DFT results

Rh(111)/Al₂SiO₅(101) | r2SCAN+rVV10 (remark: this method failed a lab check: a work of adhesion's change between two substrates) | work of separation 0.95 J m⁻² | work of adhesion Wad (at most 2γ_metal) 0.95 J m⁻² | contact angle 130 °
film of trigonal La₂O₂S(0001) on trigonal Pd₃P₂S₈(0001) | r2SCAN+rVV10 | work of separation 0.13 J m⁻² | minimum distance across the interface d_min 3.19 Å | interfacial dipole 0.13 eV
Rh on InAs(110) | r2SCAN meta-GGA | γ_int 0.26 J m⁻²
film of 4H SiC(10-10) on cubic MgO(100) | r2SCAN+rVV10 | work of separation 1.19 J m⁻² | minimum distance across the interface d_min 1.68 Å | interfacial dipole 1.78 eV
tetragonal V₅Si₃(110) contact to cubic Li₂Se(110) | r2SCAN+rVV10 with HSE06 band edges (remark: this method failed a lab check: a barrier's change between two metals on one substrate) | electron injection barrier 0.56 eV | hole injection barrier 3.12 eV
film of hexagonal AuSn(10-11) on tetragonal CaO₂(001) | r2SCAN+rVV10 | minimum distance across the interface d_min 1.95 Å | interfacial dipole 0.50 eV
tetragonal ZrO₂(001)/cubic TiNiSn(100) stack | r2SCAN+rVV10 with HSE06 band edges | Ev(ZrO₂) - Ev(TiNiSn) -3.99 eV | Ec(ZrO₂) - Ec(TiNiSn) 1.11 eV
film of cubic Ag(100) on tetragonal TiAlN₂(001) [rock salt (100)] | r2SCAN+rVV10 | work of separation 1.94 J m⁻² | minimum distance across the interface d_min 2.51 Å | contact potential difference V_CPD 2.62 eV
cubic InP(110)/tetragonal AlInAs₂(100) [zincblende (110)] stack, fit 3 | HSE06 hybrid DFT (remark: this method missed its lab check) | Ev(InP) - Ev(AlInAs₂) -0.26 eV | Ec(InP) - Ec(AlInAs₂) -0.28 eV
cubic Ir(100) contact to cubic LaN(100) | r2SCAN+rVV10 with HSE06 band edges (remark: this method failed a lab check: a barrier's change between two metals on one substrate) | electron injection barrier -0.15 eV | hole injection barrier 0.80 eV
3C-SiC(110) contacted by LaS | r2SCAN meta-GGA | γ_int 2.47 J m⁻²
rhombohedral NaYS₂(10-14)/orthorhombic PbZrO₃(100) stack | r2SCAN+rVV10 with HSE06 band edges | Ev(NaYS₂) - Ev(PbZrO₃) -0.30 eV | Ec(NaYS₂) - Ec(PbZrO₃) -0.65 eV
film of tetragonal Ta₂Se(001) on cubic SrS(100) | r2SCAN+rVV10 | minimum distance across the interface d_min 3.37 Å | interfacial dipole 0.24 eV
PbHf₀.₇₅Ti₀.₂₅O₃/PbHfO₃ heterostructure, (001) orientation, at the in-plane lattice constant of La₀.₅Y₀.₅ScO₃ | a dielectric-dependent hybrid + SOC (remark: this method failed a lab check: barrier for electrons) | Ec(PbHfO₃) - Ec(PbHf₀.₇₅Ti₀.₂₅O₃) -0.081 eV
Al_Si at the SiO₂/4H-SiC(0001) interface, 1.74·10¹⁴ at./cm² | r2SCAN meta-GGA (remark: energies inside the insulator are largely the cost of charging the slab; an idealized interface; this method failed its lab check) | substitutional site energy on the Si site in the interior of 4H-SiC, relative to the main interface site 0.51 eV | energy of the impurity substituting for Si in the fifth atomic layer of 4H-SiC, relative to the main interface site 0.50 eV | ΔE for Si-site substitution in atomic layer 3 of 4H-SiC, relative to the main interface site 0.30 eV | ΔE for Si-site substitution in atomic layer 1 of 4H-SiC, referenced to the main interface site 0.00 eV | energy change on moving the impurity from the main interface site to the Si site in the bulk of SiO₂ 1.50 eV
film of rhombohedral PdCoO₂(01-12) on orthorhombic SrN₆(011) | r2SCAN+rVV10 (remark: this method failed a lab check: work of separation) | work of separation 0.91 J m⁻²
monoclinic Pb₂O₃(100)/tetragonal AlInP₂(112) [zincblende (110)] stack | r2SCAN+rVV10 with HSE06 band edges | Ev(Pb₂O₃) - Ev(AlInP₂) -1.36 eV | Ec(Pb₂O₃) - Ec(AlInP₂) -1.56 eV
TiN(001)/BaWO₄(101) | r2SCAN+rVV10 | interfacial spacing d 2.28 Å
film of hexagonal MoP(10-10) on cubic MgS(100) | r2SCAN+rVV10 | minimum distance across the interface d_min 2.23 Å | interfacial dipole 1.35 eV
diamond(111) contacted by Nb₄N₅ | r2SCAN meta-GGA | γ_int 4.24 J m⁻²
Ba(110)/TiN(001) | r2SCAN+rVV10 | work of separation 0.94 J m⁻² | work of adhesion Wad (at most 2γ_metal) 0.80 J m⁻² | contact angle 0 ° | interfacial spacing d 2.74 Å
AgNbO₃/KTa₀.₇₅Nb₀.₂₅O₃ heterostructure, (001) orientation, at the in-plane lattice constant of KTaO₃ | a dielectric-dependent hybrid + SOC (remark: this method failed a lab check: barrier for electrons) | Ec(KTa₀.₇₅Nb₀.₂₅O₃) - Ec(AgNbO₃) 0.398 eV
Ir(111)/OsB₂(210) | r2SCAN+rVV10 | work of separation 3.99 J m⁻² | work of adhesion Wad (at most 2γ_metal) 3.99 J m⁻² | contact angle 68 ° | interfacial spacing d 1.55 Å
hexagonal Hf₅Ge₃(10-11) contact to tetragonal PbTiO₃(210) | r2SCAN+rVV10 with HSE06 band edges (remark: this method failed a lab check: a barrier's change between two metals on one substrate) | electron injection barrier 0.31 eV | hole injection barrier 2.55 eV